Simulation summary

Compound, System, Method, Remark, Result
Si adatom on Ni/Si-terminated δ-Ni2Si(001), "ideal cut, lowest-energy termination", PBEsol, the same calculation in r2SCAN missed its lab check on pure metals' adatoms; its lowest form is Si on Ni's site plus Ni adatom; this ideal face wouldn't be stable in equilibrium, "saddle-point energy for hopping across [010], referenced to the unreconstructed defect 0.77 eV"
isolated Zr adatom on C49-type ZrSi2(110) with Si termination, top atoms shifted to the lowest form found in the cut's own cell, RPBE, the same calculation in r2SCAN missed its lab check on pure metals' adatoms; its lowest form is Si vacancy plus Zr on Si's site plus 2 × Si adatom; a lower path may exist; may include the magnetism of the slab's underside; this form of the face wouldn't be stable in equilibrium, "saddle-point energy for hopping across [001], referenced to the unreconstructed defect 1.81 eV"